Formula & Symmetry & Theory & Result \\
\hline
B4PoO8 & C2/c & r2SCAN & field gradient Vzz (Po) 57.9 ×10²¹ V/m²; field gradient's asymmetry (Po) 0.85 \\
Sr2NI & R-3m & r²SCAN+rVV10 & field gradient Vzz (Sr) 3.53 ×10²¹ V/m²; field gradient's asymmetry (Sr) 0.00; quadrupole coupling size (Sr) 26.0 MHz; highest NQR line (Sr) 4.34 MHz; field gradient Vzz (N) 1.04 ×10²¹ V/m²; field gradient's asymmetry (N) 0.00 \\
intermetallic Mg2Ag2In & C2/c & r2SCAN & field gradient Vzz (In) -4.51 ×10²¹ V/m²; field gradient's asymmetry (In) 0.86; quadrupole coupling size (In) 84.2 MHz; highest NQR line (In) 13.1 MHz \\
BiHgSbS4 & C2/m & r²SCAN+rVV10 & field gradient Vzz (Bi) -17.2 ×10²¹ V/m²; field gradient's asymmetry (Bi) 0.29; quadrupole coupling size (Bi) 175 MHz; highest NQR line (Bi) 29.0 MHz; field gradient Vzz (Sb) -22.3 ×10²¹ V/m²; field gradient's asymmetry (Sb) 0.03 \\
intermetallic La2MgPd4Ga3 & P-4m2 & r2SCAN & field gradient Vzz (La) -4.34 ×10²¹ V/m²; field gradient's asymmetry (La) 0.44; quadrupole coupling size (La) 21.6 MHz; highest NQR line (La) 4.54 MHz; field gradient Vzz (Mg) 0.49 ×10²¹ V/m²; field gradient's asymmetry (Mg) 0.00 \\
Na2TlSbS4 & P-421c & r²SCAN+rVV10 & field gradient Vzz (Sb) 1.10 ×10²¹ V/m²; field gradient's asymmetry (Sb) 0.00; quadrupole coupling size (Sb) 14.4 MHz; highest NQR line (Sb) 4.31 MHz; field gradient Vzz (S) 18.9 ×10²¹ V/m²; field gradient's asymmetry (S) 0.17 \\
intermetallic Pd9Pt2Zn & P4/mmm & r2SCAN & field gradient Vzz (Zn) -0.16 ×10²¹ V/m²; field gradient's asymmetry (Zn) 0.00; quadrupole coupling size (Zn) 0.464 MHz; highest NQR line (Zn) 0.139 MHz \\
intermetallic MoNi12Al3 & P4/mmm & r2SCAN & field gradient Vzz (Mo) 3.61 ×10²¹ V/m²; field gradient's asymmetry (Mo) 0.00; quadrupole coupling size (Mo) 1.92 MHz; highest NQR line (Mo) 0.576 MHz \\
Cs3Hg2Cl2F5 & I4/mmm & r²SCAN+rVV10 & field gradient Vzz (Cl) 14.1 ×10²¹ V/m²; field gradient's asymmetry (Cl) 0.00; quadrupole coupling size (Cl) 27.9 MHz; highest NQR line (Cl) 13.9 MHz \\
NaP7 (sodium phosphide) & I41/acd & r2SCAN & field gradient Vzz (Na) -1.05 ×10²¹ V/m²; field gradient's asymmetry (Na) 0.03; quadrupole coupling size (Na) 2.64 MHz; highest NQR line (Na) 1.32 MHz \\
C7H11LaN10O6 & I212121 & r²SCAN+rVV10 & field gradient Vzz (La) -11.9 ×10²¹ V/m²; field gradient's asymmetry (La) 0.97; quadrupole coupling size (La) 59.3 MHz; highest NQR line (La) 11.4 MHz \\
GdMnGe (gadolinium manganese germanide) & Pnma & r2SCAN & field gradient Vzz (Gd) 5.47 ×10²¹ V/m²; field gradient's asymmetry (Gd) 0.32; quadrupole coupling size (Gd) 168 MHz; highest NQR line (Gd) 85.5 MHz; field gradient Vzz (Mn) -1.87 ×10²¹ V/m²; field gradient's asymmetry (Mn) 0.73 \\
K5NbO5 & C2/c & r2SCAN & field gradient Vzz (Nb) -9.57 ×10²¹ V/m²; field gradient's asymmetry (Nb) 0.08; quadrupole coupling size (Nb) 74.1 MHz; highest NQR line (Nb) 12.3 MHz \\
Sn4Bi & R-3m & r²SCAN+rVV10 & field gradient Vzz (Bi) -6.27 ×10²¹ V/m²; field gradient's asymmetry (Bi) 0.00; quadrupole coupling size (Bi) 64.0 MHz; highest NQR line (Bi) 10.7 MHz \\
NpZrO3 (neptunium zirconium oxide) & Pmc21 & r²SCAN+U & field gradient Vzz (Zr) 7.10 ×10²¹ V/m²; field gradient's asymmetry (Zr) 0.28; quadrupole coupling size (Zr) 30.2 MHz; highest NQR line (Zr) 8.93 MHz \\
BaN2F & Pmmn & r2SCAN & field gradient Vzz (Ba) 1.26 ×10²¹ V/m²; field gradient's asymmetry (Ba) 0.89; quadrupole coupling size (Ba) 7.22 MHz; highest NQR line (Ba) 4.06 MHz; field gradient Vzz (N) 5.01 ×10²¹ V/m²; field gradient's asymmetry (N) 0.86 \\
Mn6AlGe (manganese aluminum germanide) & Pm-3 & r2SCAN & field gradient Vzz (Mn) -2.46 ×10²¹ V/m²; field gradient's asymmetry (Mn) 0.72; quadrupole coupling size (Mn) 19.6 MHz; highest NQR line (Mn) 5.43 MHz; field gradient Vzz (Al) -0.46 ×10²¹ V/m²; field gradient's asymmetry (Al) 0.00 \\
BaSrMgPd & R3m & r²SCAN+rVV10 & field gradient Vzz (Ba) -3.47 ×10²¹ V/m²; field gradient's asymmetry (Ba) 0.00; quadrupole coupling size (Ba) 19.8 MHz; highest NQR line (Ba) 9.89 MHz; field gradient Vzz (Sr) 0.51 ×10²¹ V/m²; field gradient's asymmetry (Sr) 0.00 \\
intermetallic Ca2Au2In3 & C2/m & r2SCAN & field gradient Vzz (Ca) -1.06 ×10²¹ V/m²; field gradient's asymmetry (Ca) 0.97; quadrupole coupling size (Ca) 1.05 MHz; highest NQR line (Ca) 0.202 MHz \\
intermetallic SrLa3Pt8 & R3m & r2SCAN & field gradient Vzz (Sr) -0.21 ×10²¹ V/m²; field gradient's asymmetry (Sr) 0.00; quadrupole coupling size (Sr) 1.56 MHz; highest NQR line (Sr) 0.259 MHz \\
C2H3N3S & P21/c & r²SCAN+rVV10 & field gradient Vzz (S) 16.0 ×10²¹ V/m²; field gradient's asymmetry (S) 0.81; quadrupole coupling size (S) 26.9 MHz; highest NQR line (S) 14.8 MHz \\
NaAgMgF4 & Imma & r2SCAN & field gradient Vzz (Na) 1.35 ×10²¹ V/m²; field gradient's asymmetry (Na) 0.93; quadrupole coupling size (Na) 3.41 MHz; highest NQR line (Na) 1.93 MHz; field gradient Vzz (Ag) 3.90 ×10²¹ V/m²; field gradient's asymmetry (Ag) 0.53 \\
RbDy(SO4)2 & Pnna & r2SCAN & field gradient Vzz (Rb) 2.08 ×10²¹ V/m²; field gradient's asymmetry (Rb) 0.77; quadrupole coupling size (Rb) 6.72 MHz; highest NQR line (Rb) 3.68 MHz; field gradient Vzz (S) 0.66 ×10²¹ V/m²; field gradient's asymmetry (S) 0.33 \\
Sr4SBr6 & P42/nmc & r²SCAN+rVV10 & field gradient Vzz (Sr) -6.41 ×10²¹ V/m²; field gradient's asymmetry (Sr) 0.05; quadrupole coupling size (Sr) 47.2 MHz; highest NQR line (Sr) 7.87 MHz; field gradient Vzz (S) 0.68 ×10²¹ V/m²; field gradient's asymmetry (S) 0.00 \\